First-principles data

Q: What does HSE06 with spin-orbit coupling give for BaHgO2 [R-3m, rhombohedral]?
A: The E_g,dir − E_g (HSE06+SOC) is 0.00 eV and the decrease in the HSE06 bandgap on including SOC is 0.08 eV.

Q: What does r2SCAN give for AgAsSe2 [P2_1/c, monoclinic]?
A: The mass per unit volume is 5.84 g/cm^3, the signed distance to the hull of all other phases (positive above) is 42 meV/atom and the atomisation energy per atom is 2.81 eV atom⁻¹.